Computed values

| Formula | System | Theory | Remark | Stable charge across the gap of amorphous InGaZn4O7 [e] |
|---|---|---|---|---|
| V_O with added F near the a-HfO$_{2}$/a-InGaZn$_{4}$O$_{7}$ interface | at a depth of 5.4 Å in amorphous HfO$_{2}$ from interface 1 | HISS | one site in one model; shallow levels aren't counted | 1 |
| V_O with added H near the a-Al$_{2}$O$_{3}$/a-InGaZn$_{4}$O$_{7}$ interface | at a depth of 1.9 Å in amorphous Al$_{2}$O$_{3}$ from interface 1 | DFT-r2SCAN | one site in one model; shallow levels aren't counted; the passivant doesn't stay bonded at the defect | 3 |